First-principles data

When I substituting for S in Pt2STe2Se (P3m1) (1 in 4) is calculated with LDA, the density of states within about 0.4 eV of the Fermi level is 0.357 states/eV per atom.

When ordered Sn₀.₁₂₅Si₀.₃₇₅Ge₀.₅ (R3m, No. 160) is calculated with PBE, the density of states within about 0.4 eV of the Fermi level is 0.076 states/eV per atom.

We ran PBE+D3(BJ) on 1T-platinum diselenide and found that its density of states within about 0.4 eV of the Fermi level is 0.250 states/eV per atom.

When TiNbRu₂ (Fm-3m, No. 225) is calculated with PBE (remark: doubtful), the density of states within about 0.4 eV of the Fermi level is 0.843 states/eV per atom.

When a neutral Co-on-Zr antisite in ZrCo2 (Fd-3m) (24-atom cell) is calculated with PBEsol, the density of states within about 0.4 eV of the Fermi level is 1.349 states/eV per atom, the spin polarisation near the Fermi level is -28.50 % and the largest spin moment on one atom is 1.154 μB.

We ran PBEsol on Sc_{Hf} in ordered Hf₀.₅Zr₀.₅Al₃ (I4mm, No. 107) (11.1% Sc) and found that its density of states within about 0.4 eV of the Fermi level is 0.268 states/eV per atom.

We ran PBE on a neutral Ga-on-In antisite in InGaNSb (R3m) (28-atom cell) and found that its density of states within about 0.4 eV of the Fermi level is 0.245 states/eV per atom.

When Pt_{Ru} in RuAu₄ (R-3m, No. 166) (under +1.5% of biaxial strain in the (0001) plane ({111} on the underlying cubic axes), 25% Pt) is calculated with r2SCAN, the density of states within about 0.4 eV of the Fermi level is 0.525 states/eV per atom, the spin polarisation near the Fermi level is -23.42 %, the net spin moment of the cell is 5.666 μB and the largest spin moment on one atom is 1.699 μB.